DFT results

Crystal, Symmetry, Theory, ε2 at 3 eV excluding the intraband (Drude) term, ε2 at 5 eV excluding the intraband (Drude) term
tetragonal Sc3NiZn2, P4/mmm, DFT (r2SCAN), 11, 8.0